According to r²SCAN, hexagonal silicon carbide (space group P6₃mc, hexagonal) (4H, strained along the (0001) normal, no Poisson relaxation) has a bond distance r_Si–C (bond with the largest elongation, ε_tensile = 0%) of 1.894 Å, a bond distance r_Si–C (bond with the largest elongation, ε_tensile = 1.2%) of 1.912 Å, a bond distance r_Si–C (bond with the largest elongation, ε_tensile = 3%) of 1.941 Å, a bond distance r_Si–C (bond with the largest elongation, ε_tensile = 6%) of 1.996 Å, a bond distance r_Si–C (bond with the largest elongation, ε_tensile = 9%) of 2.061 Å and a bond distance r_Si–C (bond with the largest elongation, ε_tensile = 12%) of 2.139 Å.
At the r2SCAN+rVV10 level, tetragonal (P42/nmc) ZrO2 with Ga on 12.5% of the cation sites and compensating vacancies on 3.12% of the O sites (clamped to the polar phase's (001) plane at -2% biaxial strain, in its own lowest orientation, one quasi-random Zr28Ga4O62 cell) (remark: the tetragonal cell is distorted, and is tetragonal only on average) shows a density of 6.026 g/cm^3 and an effective polar-mode frequency of 278 cm^-1.
At the r2SCAN+rVV10 level, a pseudomorphic Rh overlayer on Cu(100) (3 ML) shows a work function of 5.15 eV, a minimum first-layer–substrate Cu distance of 2.64 Å, a Bader partial charge per atom in the first layer of -0.09 e, a surface-layer spin moment per atom, magnitude, from Hirshfeld analysis of 0.00 Bohr magnetons and a d-band center of the topmost atomic layer (EF = 0) of -2.04 eV.
According to TASK on r2SCAN geometries, Si₃Ge in the P-4m2 structure with 3.12% substitution of Ge by Ga (3.8×10²⁰ cm⁻³) (ordered alloy phase, periodic dopants in the neutral charge state, undoped r2SCAN lattice vectors, spin-orbit effects omitted) (remark: the same calculation in HSE06 missed its lab check) has a free-hole optical mass m_opt of 0.300 m₀ and an intraband plasma frequency of 1.32 eV.
According to HSE06 on r2SCAN+rVV10 geometries, polar orthorhombic (Pca21) ZrO2 with Sc on 6.25% of the cation sites and F on 3.12% of the anion sites (stress-free, one quasi-random Zr30Sc2O62F2 cell, uniform polarization reversal with oxygen crossing the cation planes, through Pbcm) has a calculated band-gap energy (at the transition state) of 5.54 eV.
At the r2SCAN on r2SCAN+rVV10 geometries level, a C atom (bonded to H and 2 C, and to Si of the surface) of intact adsorbed acetylacetone (enol) on bare β-Si3N4(0001) (coverage 0.67 per nm²) (remark: the surface is metastable, as it has a lower form; at best metastable, as a reacted form is lower) shows a ground-state Bader charge of C of -0.51 e, a Bader atomic charge q(C) in the core-hole final state, hole charge counted of -1.31 e and a gain in QTAIM electron population of the adsorbate due to the core hole (exaggerates the charge transfer) of 0.36.
According to G0W0@r2SCAN + r2SCAN relaxation energies, Re on Mg's site in MgO (space group Fm-3m) (remark: spin-orbit coupling matters here, and is left out; less sure for a partly filled d or f shell; the host's gap may be too narrow; not converged with the cell's size; not checked against measurements) has a (0/1-) charge transition level above the VBM of 6.34 eV.
At the PBEsol on r2SCAN geometries level, glide on (110) with slip vector 1/2[1-11] in tetragonal molybdenum disilicide (space group I4/mmm, tetragonal) (glide-plane interlayer distance 2.33 Å, stretched 3% perpendicular to the slip plane, enthalpy at that constant normal stress) (remark: not checked against measurements) shows an unstable stacking fault energy γ_usf with relaxation only normal to the slip plane of 2086 mJ/m².
According to harmonic transition-state theory on optB88-vdW//rev-vdW-DF2, CH₂OH(ads) → CHOH(ads) + H(ads) on Ru(0001) at an O precoverage of 3.9 nm⁻² (in-plane cell area 1.02 nm²) (remark: the same calculation in rev-vdW-DF2 missed its lab check on clean surfaces' barriers) has a base-10 logarithm of the forward reaction rate constant in s⁻¹ at 200 °C of 8.6, a base-10 logarithm of the forward reaction rate constant in s⁻¹ at 300 °C of 9.3, a base-10 logarithm of the forward reaction rate constant in s⁻¹ at 400 °C of 9.9 and a log10 of the site-normalized backward rate constant in s⁻¹ at unit coverages, 300 °C of 7.6.
At the scalar-relativistic Hartree-Fock level, an isolated system of one neutral neon atom and one neutral platinum atom (energy: CM frame, scattering: classical, potential: repulsive part, state: lowest found) (remark: not checked against measurements) shows an elastic momentum-transfer cross section Qm at 100 eV of 3.46 Å², an elastic momentum-transfer cross section Qm at 300 eV of 2.10 Å², an elastic momentum-transfer cross section Qm at 1000 eV of 1.09 Å² and an elastic momentum-transfer cross section Qm at 3000 eV of 0.540 Å².
According to r2SCAN+rVV10//rev-vdW-DF2, the formation of SiH* and iPr-amd* from SiHN(C(CH₃)(NCH(CH₃)₂))(CH(CH₃)₂)* on the CoSi(100) surface terminated by Co and Si atoms (iPr-amd: N,N'-diisopropylacetamidinate) (remark: not checked against measurements; the slab's lower magnetic state isn't used) has a reaction energy at infinite separation of the adsorbed species of -0.16 eV.
At the GGA-PBEsol level, monoclinic Al₉Ir₂ (space group P2₁/c, monoclinic) (structure optimized with r2SCAN, axes chosen so that c > b > a) shows a ρ·λ (constant-MFP model, with ρ taken as 3/Tr σ) of 29.1 ×10⁻¹⁶ Ω m².